formula; space group; case; functional; work function [eV]
Hf₄C₃; R-3m, No. 166; (11-20) facet, 8.2 Å film; r2SCAN; 3.3
MoIr2; Pnma; (100) surface, 9.5 Å film; PBEsol; 5.0